Relaxed structures from a DFT study of Li on Zr's site in HfZrO4 (P-1)

They can include metastable forms and reference structures, such as a clean host or a free molecule. Learned potentials proposed many of the starting structures, and made any amorphous part.

A periodic cell (Hf12LiO48Zr11, charge +1), relaxed in HSE06 with forces of up to 0.11 eV/Å left:
72
Lattice="-6.0065 5.1987 -5.2178 -6.0416 -5.2094 -5.2139 -3.3502 0.0228 10.493" pbc="T T T"
O -9.224 0.562 -7.018
Li -11.012 0.056 -6.599
Hf -7.26 -2.583 -6.221
O -8.957 1.642 -6.184
O -10.999 -1.351 -5.249
O -6.268 -3.963 -5.14
O -6.215 1.252 -5.105
O -11.42 1.316 -5.022
O -8.141 -1.642 -4.574
O -8.132 3.405 -4.522
Hf -9.849 -2.777 -4.159
Hf -4.751 -2.797 -4.072
Hf -9.876 2.361 -4.097
Zr -11.991 -0.242 -3.697
Zr -6.908 -0.225 -3.694
O -8.607 0.89 -3.409
O -10.433 -1.367 -2.683
O -5.299 -1.334 -2.692
O -5.426 3.78 -2.739
O -5.916 -3.829 -2.595
O -5.787 1.29 -2.475
O -10.901 1.321 -2.43
O -7.662 -0.972 -1.872
O -12.757 -0.947 -1.791
O -2.471 -0.879 -1.81
O -7.695 4.267 -1.837
Zr -14.41 0.187 -1.48
Zr -9.304 0.2 -1.521
Zr -4.216 0.188 -1.509
Hf -6.434 -2.459 -1.085
Hf -6.428 2.806 -1.077
O -3.053 1.818 -0.897
O -8.175 -3.55 -0.724
O -8.12 1.662 -0.745
O -10.002 -1.274 -0.058
O -4.891 -1.312 -0.112
O -5.323 1.224 0.127
O -10.442 1.259 0.146
O -7.277 -1.672 0.786
O -7.261 3.544 0.789
O -12.343 -1.635 0.952
Hf -8.903 -2.864 1.115
Hf -8.869 2.394 1.109
Zr -0.92 -0.272 1.543
Zr -11.038 -0.181 1.46
Zr -6.033 -0.243 1.523
O -2.632 0.878 1.781
O -7.662 -4.254 1.921
O -7.72 0.885 1.891
O -12.656 1.034 2.132
O -4.488 -1.373 2.5
O -9.52 3.859 2.526
O -9.852 -1.333 2.669
O -9.99 -3.896 2.761
O -10.007 1.342 2.775
O -4.939 1.342 2.763
O -6.827 -0.982 3.429
Zr -3.353 0.214 3.694
Zr -8.431 0.246 3.784
Hf -10.567 2.878 4.146
Hf -5.59 -2.409 4.197
Hf -5.53 2.797 4.174
O -7.244 1.728 4.506
O -7.198 -3.645 4.686
O -4.036 -1.281 5.114
O -9.082 -1.312 5.201
O -9.08 3.947 5.159
O -4.457 1.28 5.381
O -6.329 -1.735 6.089
Hf -8.02 2.402 6.414
Zr -5.136 -0.226 6.775
O -6.822 0.889 7.082

A periodic cell (Hf12LiO48Zr11, charge -1), relaxed in HSE06 with forces of up to 0.31 eV/Å left:
72
Lattice="-6.0065 5.1987 -5.2178 -6.0416 -5.2094 -5.2139 -3.3502 0.0228 10.493" pbc="T T T"
O -8.484 -0.966 -7.075
O -9.162 1.693 -6.823
Li -10.187 -0.131 -6.689
Hf -7.386 -2.398 -6.298
O -10.975 -1.343 -5.236
O -6.259 -3.967 -5.134
O -6.276 1.253 -5.106
O -11.369 1.364 -4.968
O -8.186 3.33 -4.566
O -8.103 -1.756 -4.388
Hf -9.862 -2.796 -4.116
Hf -4.779 -2.811 -4.063
Hf -9.913 2.417 -3.99
Zr -12.011 -0.217 -3.699
Zr -6.952 -0.225 -3.669
O -8.674 0.865 -3.428
O -5.435 3.803 -2.777
O -10.472 -1.332 -2.661
O -5.325 -1.319 -2.688
O -5.969 -3.819 -2.62
O -5.82 1.32 -2.47
O -10.929 1.339 -2.365
O -7.727 4.252 -1.872
O -12.831 -0.941 -1.837
O -7.656 -0.919 -1.795
O -2.492 -0.811 -1.819
Zr -14.486 0.231 -1.461
Zr -4.243 0.231 -1.492
Zr -9.341 0.206 -1.449
Hf -6.391 -2.47 -1.086
Hf -6.429 2.872 -1.083
O -8.148 1.702 -0.753
O -3.056 1.724 -0.769
O -8.148 -3.537 -0.744
O -10.041 -1.27 -0.053
O -4.865 -1.281 -0.087
O -5.377 1.247 0.137
O -10.464 1.282 0.219
O -7.229 -1.673 0.78
O -12.437 -1.576 0.812
O -7.284 3.604 0.756
Hf -8.902 -2.807 1.123
Hf -8.894 2.396 1.117
Zr -6.044 -0.219 1.535
Zr -0.909 -0.227 1.519
Zr -11.134 -0.25 1.677
O -2.672 0.82 1.797
O -7.688 -4.222 1.938
O -7.676 0.939 1.886
O -12.616 1.273 2.278
O -9.516 -1.316 2.526
O -4.497 -1.349 2.55
O -9.583 3.876 2.516
O -10.04 -3.831 2.77
O -9.955 1.351 2.791
O -4.931 1.365 2.777
O -6.806 -0.956 3.432
Zr -3.349 0.239 3.719
Zr -8.447 0.228 3.78
Hf -10.694 2.847 4.086
Hf -5.574 2.859 4.184
Hf -5.604 -2.395 4.26
O -7.255 1.707 4.511
O -7.202 -3.647 4.717
O -4.045 -1.251 5.135
O -9.164 3.94 5.119
O -9.137 -1.279 5.19
O -4.458 1.31 5.384
O -6.391 -1.622 6.062
Hf -8.074 2.419 6.371
Zr -5.16 -0.165 6.776
O -6.833 0.98 7.115

A periodic cell (Hf12LiO48Zr11, charge -3), relaxed in HSE06 with forces of up to 0.20 eV/Å left:
72
Lattice="-6.0065 5.1987 -5.2178 -6.0416 -5.2094 -5.2139 -3.3502 0.0228 10.493" pbc="T T T"
O -8.449 -0.906 -7.036
Li -10.02 0.171 -6.77
Hf -7.368 -2.367 -6.312
Hf -7.413 2.791 -6.27
O -9.074 1.782 -5.984
O -10.966 -1.326 -5.216
O -6.256 -3.968 -5.139
O -6.256 1.253 -5.079
O -11.504 1.367 -4.95
O -8.091 -1.759 -4.379
O -8.086 3.491 -4.383
Hf -9.8 2.337 -4.169
Hf -9.856 -2.786 -4.122
Zr -12.017 -0.203 -3.702
Zr -6.909 -0.249 -3.664
O -8.615 0.858 -3.366
O -5.421 3.767 -2.756
O -10.454 -1.339 -2.656
O -5.296 -1.339 -2.707
O -5.97 -3.787 -2.584
O -5.811 1.307 -2.454
O -10.916 1.318 -2.414
O -12.789 -0.867 -1.77
O -7.629 -0.899 -1.77
O -2.508 -0.847 -1.808
O -7.658 4.346 -1.76
Zr -14.515 0.226 -1.483
Zr -9.338 0.223 -1.453
Zr -4.244 0.222 -1.495
Hf -6.41 -2.469 -1.077
Hf -6.404 2.882 -1.058
O -8.218 -3.455 -0.782
O -8.148 1.734 -0.76
O -3.055 1.739 -0.796
O -10.052 -1.255 -0.058
O -4.894 -1.255 -0.101
O -5.368 1.254 0.143
O -10.473 1.296 0.168
O -12.367 -1.743 0.848
O -7.241 -1.692 0.829
O -7.248 3.525 0.829
Hf -8.94 -2.795 1.123
Hf -8.921 2.399 1.124
Zr -6.028 -0.232 1.536
Zr -11.246 -0.2 1.641
Zr -0.842 -0.197 1.566
O -7.784 -4.322 1.836
O -12.864 0.906 1.756
O -2.654 0.853 1.809
O -7.732 0.902 1.85
O -4.475 -1.356 2.511
O -9.494 -1.34 2.545
O -9.58 3.886 2.512
O -10.091 -3.834 2.759
O -10.034 1.371 2.791
O -4.942 1.372 2.754
O -6.748 -0.848 3.462
Zr -8.487 0.229 3.749
Zr -3.347 0.24 3.705
Hf -5.579 -2.388 4.17
Hf -5.572 2.844 4.177
O -7.324 -3.434 4.417
O -7.295 1.743 4.452
O -4.018 -1.247 5.122
O -9.114 3.946 5.14
O -9.141 -1.248 5.174
O -4.483 1.286 5.365
O -6.326 -1.706 6.064
Hf -8.06 -2.85 6.392
Hf -8.065 2.412 6.371
Zr -5.147 -0.204 6.772
O -6.859 0.899 7.076

A periodic cell (Hf12LiO48Zr11, charge -2, net moment 1 μB), relaxed in HSE06 with forces of up to 0.14 eV/Å left:
72
Lattice="-6.0065 5.1987 -5.2178 -6.0416 -5.2094 -5.2139 -3.3502 0.0228 10.493" pbc="T T T"
O -8.464 -0.923 -7.031
Li -10.091 0.05 -6.779
Hf -7.366 -2.375 -6.304
Hf -7.27 2.862 -6.292
O -9.027 1.634 -5.981
O -10.969 -1.332 -5.234
O -6.244 -3.969 -5.131
O -6.271 1.272 -5.083
O -11.453 1.384 -4.955
O -8.094 -1.761 -4.382
O -8.099 3.483 -4.433
Hf -9.854 -2.788 -4.122
Hf -9.847 2.394 -4.066
Zr -12.013 -0.203 -3.714
Zr -6.914 -0.247 -3.669
O -8.63 0.877 -3.429
O -5.438 3.762 -2.767
O -10.456 -1.325 -2.671
O -5.306 -1.341 -2.698
O -5.985 -3.789 -2.573
O -5.803 1.299 -2.456
O -10.907 1.349 -2.41
O -2.547 -0.959 -1.821
O -12.783 -0.864 -1.787
O -7.639 -0.887 -1.783
O -7.674 4.335 -1.772
Zr -9.348 0.215 -1.457
Zr -4.243 0.214 -1.491
Zr -14.48 0.261 -1.489
Hf -6.424 -2.46 -1.076
Hf -6.417 2.874 -1.069
O -8.212 -3.454 -0.769
O -8.158 1.731 -0.77
O -3.038 1.705 -0.784
O -10.052 -1.252 -0.067
O -4.864 -1.284 -0.097
O -5.369 1.244 0.136
O -10.475 1.301 0.175
O -12.38 -1.71 0.845
O -7.237 -1.676 0.82
O -7.25 3.538 0.815
Hf -8.942 -2.78 1.126
Hf -8.915 2.4 1.115
Zr -6.041 -0.215 1.541
Zr -0.867 -0.191 1.57
Zr -11.252 -0.189 1.655
O -7.759 -4.287 1.844
O -2.661 0.856 1.821
O -12.843 0.963 1.844
O -7.728 0.913 1.853
O -9.505 -1.327 2.546
O -4.474 -1.338 2.532
O -9.565 3.896 2.533
O -10.082 -3.837 2.767
O -10.021 1.392 2.799
O -4.945 1.383 2.758
O -6.755 -0.853 3.456
Zr -3.349 0.258 3.719
Zr -8.482 0.225 3.753
Hf -5.582 -2.37 4.2
Hf -5.576 2.853 4.176
O -7.3 -3.443 4.457
O -7.296 1.742 4.468
O -4.017 -1.237 5.141
O -9.095 3.955 5.131
O -9.146 -1.238 5.179
O -4.485 1.297 5.375
O -6.341 -1.677 6.057
Hf -8.067 -2.844 6.407
Hf -8.045 2.4 6.386
Zr -5.143 -0.202 6.776
O -6.836 0.91 7.104

A periodic cell (Hf12LiO48Zr11, net moment 1 μB), relaxed in HSE06:
72
Lattice="-6.0065 5.1987 -5.2178 -6.0416 -5.2094 -5.2139 -3.3502 0.0228 10.493" pbc="T T T"
O -8.488 -0.899 -7.091
O -9.241 1.805 -6.986
Li -10.273 -0.368 -6.676
Hf -7.424 -2.391 -6.325
O -6.298 -3.953 -5.174
O -10.986 -1.378 -5.225
O -6.263 1.275 -5.09
O -11.313 1.349 -4.991
O -8.172 3.327 -4.566
O -8.11 -1.757 -4.404
Hf -9.863 -2.814 -4.109
Hf -4.872 -2.759 -4.141
Hf -9.911 2.43 -3.963
Zr -12 -0.226 -3.699
Zr -6.969 -0.216 -3.658
O -8.67 0.874 -3.416
O -5.423 3.793 -2.75
O -5.953 -3.822 -2.654
O -10.465 -1.337 -2.664
O -5.338 -1.319 -2.689
O -5.813 1.308 -2.464
O -10.929 1.338 -2.357
O -7.73 4.234 -1.872
O -12.816 -0.936 -1.831
O -7.66 -0.93 -1.796
O -2.492 -0.881 -1.812
Zr -4.245 0.208 -1.486
Zr -14.473 0.251 -1.479
Zr -9.341 0.194 -1.449
Hf -6.384 -2.477 -1.084
Hf -6.446 2.842 -1.073
O -3.074 1.728 -0.79
O -8.125 -3.561 -0.742
O -8.159 1.693 -0.74
O -10.022 -1.288 -0.056
O -4.853 -1.3 -0.084
O -5.381 1.222 0.143
O -10.476 1.261 0.236
O -7.217 -1.689 0.774
O -12.403 -1.593 0.83
O -7.29 3.598 0.762
Hf -8.894 -2.831 1.11
Hf -8.894 2.4 1.123
Zr -6.053 -0.226 1.541
Zr -0.905 -0.218 1.542
Zr -11.056 -0.282 1.638
O -2.666 0.817 1.802
O -7.663 -4.215 1.941
O -7.696 0.93 1.895
O -12.618 1.351 2.293
O -9.51 -1.333 2.521
O -9.549 3.891 2.534
O -4.506 -1.342 2.569
O -10.044 -3.833 2.748
O -9.98 1.366 2.812
O -4.931 1.364 2.776
O -6.814 -0.961 3.448
Zr -3.354 0.227 3.725
Zr -8.437 0.239 3.783
Hf -10.569 2.89 4.147
Hf -5.57 2.85 4.179
Hf -5.61 -2.404 4.265
O -7.259 1.714 4.519
O -7.213 -3.648 4.73
O -9.122 3.961 5.145
O -9.161 -1.265 5.175
O -4.056 -1.273 5.155
O -4.449 1.287 5.373
O -6.405 -1.663 6.081
Hf -8.041 2.407 6.403
Zr -5.155 -0.189 6.785
O -6.822 0.949 7.122

A periodic cell (Hf12LiO48Zr11, charge +1), relaxed in DD-RSH-CAM with forces of up to 0.23 eV/Å left:
72
Lattice="-6.0065 5.1987 -5.2178 -6.0416 -5.2094 -5.2139 -3.3502 0.0228 10.493" pbc="T T T"
O -9.228 0.596 -7.032
Li -10.996 0.055 -6.598
Hf -7.254 -2.593 -6.217
O -8.944 1.639 -6.173
O -11.014 -1.366 -5.247
O -6.257 -3.961 -5.135
O -6.201 1.246 -5.101
O -11.416 1.318 -5.012
O -8.141 -1.64 -4.58
O -8.136 3.411 -4.533
Hf -9.845 -2.783 -4.157
Hf -4.75 -2.788 -4.077
Hf -9.874 2.365 -4.095
Zr -11.995 -0.246 -3.7
Zr -6.915 -0.228 -3.695
O -8.601 0.895 -3.397
O -10.444 -1.363 -2.689
O -5.312 -1.331 -2.696
O -5.449 3.77 -2.747
O -5.901 -3.832 -2.595
O -5.777 1.285 -2.47
O -10.887 1.321 -2.425
O -7.671 -0.98 -1.884
O -7.707 4.255 -1.852
O -12.768 -0.96 -1.808
O -2.483 -0.892 -1.833
Zr -14.402 0.185 -1.479
Zr -9.303 0.197 -1.524
Zr -4.218 0.186 -1.509
Hf -6.439 -2.463 -1.085
Hf -6.44 2.803 -1.079
O -3.037 1.783 -0.865
O -8.168 -3.565 -0.709
O -8.115 1.646 -0.732
O -10.016 -1.272 -0.06
O -4.904 -1.316 -0.119
O -5.314 1.219 0.133
O -10.435 1.258 0.154
O -7.285 -1.664 0.773
O -7.275 3.557 0.773
O -12.358 -1.614 0.937
Hf -8.896 -2.871 1.117
Hf -8.868 2.394 1.11
Zr -0.926 -0.271 1.546
Zr -11.04 -0.181 1.454
Zr -6.04 -0.243 1.519
O -2.622 0.883 1.805
O -7.653 -4.252 1.933
O -7.704 0.9 1.906
O -12.62 1.085 2.15
O -4.503 -1.37 2.49
O -9.535 3.859 2.519
O -9.874 -1.334 2.666
O -9.974 -3.903 2.769
O -9.987 1.338 2.78
O -4.925 1.339 2.773
O -6.836 -0.987 3.413
Zr -3.35 0.212 3.697
Zr -8.424 0.25 3.785
Hf -10.57 2.882 4.141
Hf -5.597 -2.409 4.194
Hf -5.532 2.796 4.172
O -7.234 1.716 4.521
O -7.194 -3.65 4.689
O -4.049 -1.279 5.106
O -9.09 -1.314 5.197
O -9.092 3.951 5.151
O -4.448 1.283 5.388
O -6.341 -1.714 6.067
Hf -8.021 2.4 6.412
Zr -5.141 -0.226 6.773
O -6.811 0.906 7.101

A periodic cell (Hf12LiO48Zr11, charge -1), relaxed in DD-RSH-CAM with forces of up to 0.35 eV/Å left:
72
Lattice="-6.0065 5.1987 -5.2178 -6.0416 -5.2094 -5.2139 -3.3502 0.0228 10.493" pbc="T T T"
O -8.497 -1.001 -7.109
O -9.141 1.662 -6.818
Li -10.176 -0.141 -6.691
Hf -7.388 -2.402 -6.3
O -10.994 -1.355 -5.236
O -6.245 -3.964 -5.127
O -6.261 1.252 -5.097
O -11.369 1.376 -4.948
O -8.191 3.337 -4.578
O -8.118 -1.735 -4.412
Hf -9.859 -2.796 -4.114
Hf -4.774 -2.805 -4.062
Hf -9.911 2.425 -3.983
Zr -12.019 -0.217 -3.7
Zr -6.956 -0.227 -3.669
O -8.662 0.883 -3.411
O -5.46 3.79 -2.788
O -10.489 -1.326 -2.669
O -5.338 -1.317 -2.693
O -5.956 -3.813 -2.622
O -5.805 1.315 -2.462
O -10.913 1.345 -2.355
O -12.842 -0.953 -1.852
O -7.739 4.24 -1.887
O -7.668 -0.933 -1.815
O -2.51 -0.834 -1.845
Zr -14.478 0.235 -1.456
Zr -9.338 0.207 -1.451
Zr -4.24 0.231 -1.492
Hf -6.396 -2.469 -1.084
Hf -6.439 2.867 -1.085
O -8.136 -3.553 -0.722
O -8.138 1.684 -0.731
O -3.041 1.699 -0.746
O -10.05 -1.269 -0.063
O -4.88 -1.281 -0.093
O -5.363 1.246 0.148
O -10.454 1.287 0.225
O -7.297 3.617 0.739
O -7.243 -1.657 0.764
O -12.44 -1.572 0.794
Hf -8.899 -2.806 1.129
Hf -8.893 2.395 1.12
Zr -6.054 -0.219 1.533
Zr -0.909 -0.223 1.522
Zr -11.139 -0.25 1.673
O -2.654 0.843 1.822
O -7.665 0.955 1.905
O -7.677 -4.207 1.959
O -12.598 1.291 2.28
O -9.529 -1.313 2.518
O -4.51 -1.341 2.54
O -9.597 3.877 2.509
O -10.027 -3.836 2.78
O -9.942 1.348 2.798
O -4.915 1.365 2.786
O -6.817 -0.966 3.415
Zr -3.343 0.242 3.723
Zr -8.442 0.228 3.782
Hf -10.695 2.849 4.081
Hf -5.576 2.86 4.182
Hf -5.608 -2.392 4.258
O -7.244 1.694 4.527
O -7.197 -3.648 4.728
O -4.058 -1.251 5.126
O -9.172 3.943 5.111
O -9.149 -1.282 5.184
O -4.445 1.312 5.394
O -6.401 -1.607 6.041
Hf -8.068 2.416 6.372
Zr -5.165 -0.165 6.774
O -6.822 0.993 7.133

A periodic cell (Hf12LiO48Zr11, charge -3), relaxed in DD-RSH-CAM with forces of up to 0.14 eV/Å left:
72
Lattice="-6.0065 5.1987 -5.2178 -6.0416 -5.2094 -5.2139 -3.3502 0.0228 10.493" pbc="T T T"
O -8.462 -0.94 -7.066
Li -9.997 0.177 -6.766
Hf -7.369 -2.374 -6.313
Hf -7.41 2.799 -6.27
O -9.051 1.77 -5.953
O -10.988 -1.341 -5.212
O -6.237 -3.97 -5.13
O -6.245 1.254 -5.069
O -11.497 1.377 -4.934
O -8.105 -1.739 -4.403
O -8.097 3.519 -4.406
Hf -9.792 2.343 -4.163
Hf -9.853 -2.789 -4.117
Zr -6.915 -0.252 -3.663
Zr -12.027 -0.204 -3.698
O -8.6 0.879 -3.345
O -5.45 3.755 -2.771
O -10.471 -1.336 -2.667
O -5.311 -1.336 -2.716
O -5.96 -3.787 -2.583
O -10.902 1.316 -2.405
O -5.795 1.301 -2.445
O -12.806 -0.891 -1.792
O -7.646 -0.921 -1.795
O -2.524 -0.871 -1.832
O -7.672 4.329 -1.78
Zr -14.509 0.228 -1.485
Zr -9.335 0.222 -1.455
Zr -4.238 0.22 -1.497
Hf -6.417 -2.47 -1.078
Hf -6.417 2.875 -1.061
O -8.205 -3.479 -0.758
O -3.044 1.717 -0.773
O -8.138 1.71 -0.737
O -10.061 -1.261 -0.072
O -4.907 -1.26 -0.113
O -10.459 1.301 0.174
O -5.354 1.251 0.152
O -12.384 -1.716 0.824
O -7.252 -1.671 0.807
O -7.265 3.549 0.803
Hf -8.935 -2.792 1.126
Hf -8.917 2.399 1.126
Zr -6.034 -0.234 1.535
Zr -11.249 -0.2 1.639
Zr -0.852 -0.192 1.566
O -12.836 0.94 1.785
O -2.641 0.876 1.835
O -7.769 -4.298 1.859
O -7.717 0.923 1.871
O -9.509 -1.334 2.537
O -4.49 -1.35 2.503
O -9.592 3.89 2.5
O -10.075 -3.837 2.768
O -10.02 1.369 2.803
O -4.93 1.369 2.765
O -6.766 -0.874 3.437
Zr -8.48 0.228 3.748
Zr -3.346 0.242 3.706
Hf -5.582 -2.386 4.168
Hf -5.577 2.844 4.175
O -7.306 -3.459 4.441
O -7.281 1.719 4.475
O -4.031 -1.248 5.112
O -9.12 3.944 5.131
O -9.158 -1.246 5.162
O -4.472 1.291 5.377
O -6.338 -1.682 6.039
Hf -8.053 -2.847 6.392
Hf -8.06 2.406 6.37
Zr -5.152 -0.203 6.772
O -6.842 0.922 7.099

A periodic cell (Hf12LiO48Zr11, charge -2, net moment 1 μB), relaxed in DD-RSH-CAM with forces of up to 0.13 eV/Å left:
72
Lattice="-6.0065 5.1987 -5.2178 -6.0416 -5.2094 -5.2139 -3.3502 0.0228 10.493" pbc="T T T"
O -8.477 -0.96 -7.064
Li -10.08 0.039 -6.783
Hf -7.369 -2.377 -6.305
Hf -7.268 2.869 -6.296
O -9.013 1.614 -5.964
O -10.988 -1.345 -5.233
O -6.229 -3.968 -5.123
O -6.262 1.276 -5.075
O -11.444 1.393 -4.937
O -8.111 3.502 -4.457
O -8.108 -1.74 -4.403
Hf -9.853 -2.788 -4.121
Hf -9.846 2.399 -4.057
Zr -12.02 -0.205 -3.716
Zr -6.92 -0.247 -3.669
O -8.618 0.898 -3.407
O -5.466 3.751 -2.783
O -10.472 -1.32 -2.679
O -5.32 -1.338 -2.706
O -5.977 -3.791 -2.571
O -5.786 1.292 -2.447
O -10.892 1.351 -2.4
O -2.554 -0.971 -1.843
O -12.799 -0.885 -1.811
O -7.654 -0.908 -1.806
O -7.692 4.315 -1.794
Zr -9.343 0.215 -1.458
Zr -4.235 0.211 -1.488
Zr -14.472 0.265 -1.488
Hf -6.425 -2.461 -1.076
Hf -6.425 2.87 -1.072
O -3.026 1.684 -0.759
O -8.196 -3.477 -0.746
O -8.146 1.709 -0.747
O -10.062 -1.255 -0.08
O -4.873 -1.287 -0.105
O -5.355 1.242 0.146
O -10.462 1.305 0.182
O -12.396 -1.688 0.819
O -7.248 -1.655 0.798
O -7.267 3.56 0.79
Hf -8.937 -2.777 1.128
Hf -8.912 2.399 1.116
Zr -6.049 -0.214 1.539
Zr -0.874 -0.188 1.57
Zr -11.259 -0.189 1.653
O -2.649 0.878 1.847
O -7.742 -4.265 1.867
O -7.713 0.934 1.875
O -12.822 0.989 1.865
O -9.518 -1.32 2.536
O -4.489 -1.333 2.524
O -9.578 3.9 2.525
O -10.063 -3.838 2.775
O -10.007 1.392 2.809
O -4.931 1.38 2.768
O -6.772 -0.875 3.432
Zr -3.345 0.261 3.724
Zr -8.479 0.225 3.753
Hf -5.587 -2.367 4.202
Hf -5.58 2.853 4.175
O -7.283 -3.465 4.48
O -7.283 1.719 4.49
O -4.03 -1.237 5.134
O -9.104 3.954 5.119
O -9.161 -1.238 5.17
O -4.472 1.302 5.386
O -6.353 -1.653 6.036
Hf -8.06 -2.845 6.411
Hf -8.042 2.397 6.386
Zr -5.147 -0.2 6.775
O -6.82 0.93 7.128

A periodic cell (Hf12LiO48Zr11, net moment 1 μB), relaxed in DD-RSH-CAM with forces of up to 0.24 eV/Å left:
72
Lattice="-6.0065 5.1987 -5.2178 -6.0416 -5.2094 -5.2139 -3.3502 0.0228 10.493" pbc="T T T"
O -8.492 -0.935 -7.122
O -9.235 1.77 -6.999
Li -10.262 -0.403 -6.679
Hf -7.424 -2.4 -6.322
O -6.286 -3.948 -5.171
O -11.002 -1.389 -5.225
O -6.248 1.276 -5.082
O -11.318 1.356 -4.972
O -8.18 3.333 -4.579
O -8.122 -1.736 -4.421
Hf -9.861 -2.814 -4.108
Hf -4.869 -2.749 -4.143
Hf -9.911 2.435 -3.957
Zr -12.009 -0.227 -3.701
Zr -6.974 -0.213 -3.654
O -8.66 0.888 -3.397
O -5.445 3.783 -2.759
O -5.948 -3.817 -2.659
O -10.48 -1.329 -2.67
O -5.35 -1.315 -2.692
O -5.799 1.302 -2.453
O -10.912 1.345 -2.346
O -7.738 4.229 -1.882
O -12.824 -0.94 -1.842
O -7.671 -0.938 -1.811
O -2.5 -0.892 -1.829
Zr -4.242 0.204 -1.483
Zr -14.467 0.254 -1.477
Zr -9.342 0.194 -1.449
Hf -6.39 -2.476 -1.081
Hf -6.458 2.837 -1.073
O -3.062 1.706 -0.768
O -8.117 -3.573 -0.726
O -8.152 1.677 -0.723
O -10.033 -1.287 -0.062
O -4.867 -1.302 -0.089
O -5.367 1.217 0.152
O -10.467 1.263 0.245
O -7.226 -1.673 0.761
O -12.403 -1.59 0.815
O -7.301 3.607 0.751
Hf -8.887 -2.832 1.113
Hf -8.894 2.401 1.126
Zr -6.059 -0.224 1.54
Zr -0.905 -0.208 1.548
Zr -11.053 -0.288 1.632
O -2.651 0.834 1.825
O -7.687 0.942 1.91
O -7.656 -4.207 1.955
O -12.61 1.354 2.281
O -9.516 -1.33 2.514
O -9.561 3.891 2.532
O -4.516 -1.332 2.561
O -10.03 -3.837 2.753
O -9.969 1.364 2.822
O -4.917 1.367 2.785
O -6.821 -0.964 3.432
Zr -3.35 0.23 3.727
Zr -8.432 0.241 3.783
Hf -10.566 2.895 4.147
Hf -5.576 2.85 4.177
Hf -5.614 -2.399 4.265
O -7.252 1.703 4.531
O -7.215 -3.643 4.73
O -9.132 3.968 5.14
O -9.17 -1.265 5.173
O -4.065 -1.272 5.151
O -4.436 1.288 5.379
O -6.413 -1.641 6.062
Hf -8.034 2.405 6.404
Zr -5.158 -0.186 6.786
O -6.811 0.962 7.142
